First-principles data

Compound & Symmetry & System & Theory & Remark & Result \\
\hline
Mg2VI6 & P-31m & neutral F interstitial, 27-atom cell & HSE06+D3(BJ) & doubtful & theoretical widest gap near the Fermi level 0.923 eV \\
AlBN$_2$ & Imm2, No. 44 & indium substituting for boron (InB) (site 3 of 3), 25% In & HSE06+D3(BJ) & - & theoretical widest gap near the Fermi level 2.610 eV; theoretical gap between filled and empty levels 2.610 eV \\